Calculated properties

Within transition-state theory on rev-vdW-DF2//r²SCAN+rVV10, H2 adsorbed on a full inhibitor layer of (dimethylamino)trimethylsilane (bound by SiMe3(NMe2) + H* → SiC3H9* + C2H7N; 0.7 per nm²) on methylated amorphous SiO2 (a model of SiOCH), with 2.8 Si-CH3 and 1.4 OH per nm² (1.45 nm² cell) (remark: r2SCAN+rVV10 missed its lab check on layers' densities and losses; one patch of a glass that a learned potential made; the slab may have a lower form) is found to have a log10 of the rate constant of molecular desorption in s⁻¹ (150 °C) of 11.9, a log10 of the rate constant of molecular desorption in s⁻¹ (250 °C) of 11.8, a log10 of the rate constant of molecular desorption in s⁻¹ (350 °C) of 11.7 and a log10 of the rate constant of molecular desorption in s⁻¹ (450 °C) of 11.6.
Within transition-state theory on r²SCAN+rVV10, dichlorobis(cyclopentadienyl)hafnium adsorbed on a full inhibitor layer of acetylacetone (enol) (bound by Hacac → C5H7O2* + ½ H2; 2.7 per nm²) on W (110), bare (slab cell with a surface area of 1.48 nm²) (remark: not checked against measurements; with estimated vibrations) is found to have a log10 of the rate constant of molecular desorption in s⁻¹ (150 °C) of 12.6.
Within transition-state theory on HSE06-D3(BJ)//r²SCAN+rVV10, butanethiol adsorbed on β-Si3N4(0001) with Cl and NH coverages of 6.0 and 6.0 nm⁻² (slab cell with a surface area of 1.50 nm²) (remark: not checked against measurements) is found to have a log10 of the rate constant of molecular desorption in s⁻¹ (150 °C) of 12.6.